Calculated properties

DFT-r2SCAN run on orthorhombic LiBF4·H2O in No. 52 finished: effective electron mass in the c direction = 0.64 mₑ, electron effective mass along the a axis = 0.65 mₑ, electron m* (∥ b) = 0.70 mₑ
r2SCAN+rVV10 run on orthorhombic LiAuThTe3 in No. 63 finished: electron effective mass along the a axis = 0.47 mₑ, electron m* (∥ b) = 1.5 mₑ, effective electron mass in the c direction = 1.8 mₑ
DFT-r2SCAN run on monoclinic Ba3CuPu2O9 in No. 12 finished: electron m* (∥ b) = 16 mₑ
DFT-r2SCAN run on rhombohedral Sr4SnO6 in No. 167 finished: electron eff. mass (ab plane) = 0.38 mₑ, effective electron mass in the c direction = 0.37 mₑ
DFT-r2SCAN run on monoclinic Cs3RbCd2Ge2 in No. 6 finished: electron effective mass m_e* at 8° to [10−1] = 0.48 mₑ, electron m* (∥ b) = 0.51 mₑ, electron effective mass m_e* at 6° to [101] = 0.75 mₑ
r2SCAN+rVV10 run on trigonal Cs3BaGe2Cl9 in No. 164 finished: electron eff. mass (ab plane) = 0.57 mₑ, effective electron mass in the c direction = 0.96 mₑ
r2SCAN+rVV10 run on trigonal Ta3TeI3Br4 in No. 156 finished: electron eff. mass (ab plane) = 5.0 mₑ, effective electron mass in the c direction = 0.88 mₑ
r2SCAN+rVV10 run on CsEu2Cl5 in I4/mcm finished: electron eff. mass (ab plane) = 0.70 mₑ, effective electron mass in the c direction = 9.1 mₑ
r2SCAN+rVV10 run on K3Ac2BiSe6 in C2/m finished: effective electron mass at 10° to the ab-plane normal = 0.76 mₑ, electron mass 10° off the a-axis = 1.4 mₑ, electron m* (∥ b) = 1.5 mₑ
DFT-r2SCAN run on triclinic SrLa7Cu3ZnO16 in No. 1 finished: electron mass 9° off the a-axis = 0.71 mₑ, electron effective mass m_e* at 9° to [01−1] = 0.78 mₑ
DFT-r2SCAN run on monoclinic Cs2CaZn2O4 in No. 12 finished: m_n* at 15° to the bc-plane normal = 0.36 mₑ, electron m* (∥ b) = 0.37 mₑ, electron mass 15° off the c-axis = 0.44 mₑ
r2SCAN+rVV10 run on Rb3Ba2NpS6 in C2/m finished: electron mass 11° off the a-axis = 1.5 mₑ, effective electron mass at 11° to the ab-plane normal = 9.2 mₑ
DFT-r2SCAN run on Y4Ti3SnO14 in R-3m finished: electron eff. mass (ab plane) = 1.6 mₑ, effective electron mass in the c direction = 7.2 mₑ
r2SCAN+U+rVV10 run on monoclinic Co2InBr8 in No. 12 finished: electron m* (∥ b) = 0.66 mₑ, effective electron mass at 7° to the ab-plane normal = 25 mₑ
DFT-r2SCAN run on rhombohedral Rb4La3PuO8 in No. 166 finished: electron eff. mass (ab plane) = 0.98 mₑ, effective electron mass in the c direction = 0.93 mₑ
r2SCAN+rVV10 run on alpha-Mg3Bi2 in P-3m1 finished: electron eff. mass (ab plane) = 0.20 mₑ, effective electron mass in the c direction = 0.15 mₑ
DFT-r2SCAN run on LiMgHgF6 in C2/c finished: electron effective mass m_e* at 7° to [10−1] = 9.7 mₑ, electron m* (∥ b) = 13 mₑ, m_n* at 22° to the bc-plane normal = 18 mₑ
r2SCAN+rVV10 run on monoclinic C8H7BrO in No. 9 finished: electron effective mass m_e* at 25° to [10−1] = 12 mₑ, electron effective mass m_e* at 30° to [101] = 23 mₑ, electron m* (∥ b) = 43 mₑ
r2SCAN+rVV10 run on InSb2Se4Br in C2/m finished: electron m* (∥ b) = 0.17 mₑ, electron mass 17° off the a-axis = 0.42 mₑ, effective electron mass at 17° to the ab-plane normal = 0.74 mₑ
DFT-r2SCAN run on orthorhombic Ho(SeO3)Cl in No. 62 finished: electron m* (∥ b) = 1.7 mₑ, electron effective mass along the a axis = 9.8 mₑ, effective electron mass in the c direction = 10 mₑ
DFT-r2SCAN run on monoclinic K5ReO6 in No. 12 finished: electron effective mass m_e* at 5° to [101] = 1.6 mₑ, electron m* (∥ b) = 2.3 mₑ, electron effective mass m_e* at 7° to [10−1] = 2.6 mₑ
r2SCAN+rVV10 run on monoclinic RbGeBr2F in No. 11 finished: electron m* (∥ b) = 0.35 mₑ, effective electron mass at 6° to the ab-plane normal = 1.1 mₑ, electron mass 6° off the a-axis = 1.7 mₑ
DFT-r2SCAN run on monoclinic La4Al2O9 in No. 14 finished: effective electron mass at 15° to the ab-plane normal = 0.61 mₑ, electron m* (∥ b) = 0.65 mₑ, electron mass 15° off the a-axis = 0.66 mₑ
r2SCAN+rVV10 run on Ba2OSe in I-42d finished: electron eff. mass (ab plane) = 0.37 mₑ, effective electron mass in the c direction = 0.26 mₑ